tetragonal Pd5SnGe2 (I4/mcm, tetragonal) by r2SCAN -> compression modulus 152 GPa
triclinic Ti2P4O13S (P1, triclinic) by r2SCAN+rVV10 -> compression modulus 66 GPa
trigonal LiSc3Zr4Tc16 (P3m1, trigonal) by r2SCAN -> compression modulus 209 GPa
cubic Nb3Ag (Pm-3n, cubic) by r2SCAN+rVV10 -> compression modulus 178 GPa
tetragonal Th5Sb3 (P4/mmm, tetragonal) by r2SCAN -> compression modulus 80 GPa
cubic K3AgO (Pm-3m, cubic) by r2SCAN -> compression modulus 19 GPa
Na3LaTa4O12 (Im-3) by PBEsol -> compression modulus 148 GPa
HfSnO4 (P2/c) by r2SCAN -> compression modulus 198 GPa
monoclinic Hf3Sb2O9 (C2, monoclinic) by r2SCAN -> compression modulus 149 GPa
monoclinic ordered Cd0.375Zn0.625Br2 (C2, monoclinic) by r2SCAN -> compression modulus 6 GPa
rhombohedral MgMn2F6 (R3, rhombohedral) by r2SCAN+U -> compression modulus 52 GPa
filled skutterudite BaRu4P12 by r2SCAN -> compression modulus 164 GPa